First-principles data

La3As2S in Immm, (100) facet, t_film = 8.5 Å
functional: LDA
remark: doubtful: it includes the strain energy of another functional's geometry
E_surf: 1.28 J m-2

intermetallic La3Ag3In in P-1
functional: SevenNet-0 (machine-learned potential)
wavenumber of the lowest-lying optical phonon at the Brillouin zone centre (negative if imaginary): 24.64 cm^-1

Bi2AuAg2K2Fr in C2/m
functional: HSE06
formation energy: -0.37 eV per atom

KAu2PSe4 in I222
functional: PBEsol
volume: 26.9 Å³/atom

HgMg4SeTe4 in Imm2
functional: PBEsol
GH: 12.26 GPa
Young's modulus (Voigt–Reuss–Hill average): 33.25 GPa
maximum phonon frequency at Γ (simulation cell): 281.2 cm^-1
ν_VRH: 0.356
vL (polycrystal): 3.463 km s⁻¹
polycrystalline transverse sound velocity: 1.636 km s⁻¹

intermetallic Nb5Mo4Al in P4/mmm
functional: r2SCAN+SOC
D(E) averaged from about 0.4 eV below to about 0.4 eV above EF: 0.626 states/eV per atom

intermetallic Ru2RhAl3 in P-3m1, (10-10) facet, t_film = 7.3 Å
functional: r²SCAN
work function φ: 4.44 eV

intermetallic AuIn8Bi2 in C2/m, (001) facet, t_film = 14.5 Å
functional: HSE06
remark: doubtful: it includes the strain energy of another functional's geometry
E_surf: 0.27 J m-2

davemaoite (CaSiO3) in Pm-3m, Co_Ca, site fraction 1/7
functional: vdW-DF-cx
remark: doubtful: it includes the strain energy of another functional's geometry
substitution energy E_sub: 7.93 eV

Zn4La4Si3Ge in C2
functional: MACE-MPA-0 (machine-learned potential)
polycrystalline transverse sound velocity: 2.888 km s⁻¹
Debye temperature from elastic wave velocities: 335.7 K

CdI2-type VBr2 in P-3m1, freestanding sheet, 2-layer
functional: HSE06+D3
remark: not the ground state
calculated VBM–CBM gap: 3.92 eV

CsRbTe3 (cesium rubidium telluride) in Cmc21
functional: r2SCAN+SOC
remark: doubtful
direction-averaged hole mass mh (harmonic mean): 1.467 m_e

RhNiP (rhodium nickel phosphide) in P4/nmm, Au_Ni, site fraction 1/8
functional: AM05
remark: doubtful: it includes the strain energy of another functional's geometry
substitution energy E_sub: 3.02 eV

Cr3GeC in Cmcm, Ga_Ge, site fraction 1/6
functional: HSEsol
D(E) averaged from about 0.4 eV below to about 0.4 eV above EF: 0.277 states/eV per atom
spin polarization near the Fermi level: -32.15 %
highest spin magnetic moment among all atomic sites: 1.901 μ_B

Hf3Ti2VN6 in P3m1, neutral Ti vacancy (site 2 of 2), 48-atom cell
functional: TM
remark: doubtful: the cells may differ in a second way, such as a distortion that only some of them made, so their differences needn't come from the stated change
D(E) averaged from about 0.4 eV below to about 0.4 eV above EF: 0.375 states/eV per atom

In2Se (indium selenide) in P-3m1, (0001) facet, t_film = 11.1 Å
functional: r²SCAN
D(E) averaged from about 0.2 eV below to about 0.2 eV above EF: 0.419 states/eV per atom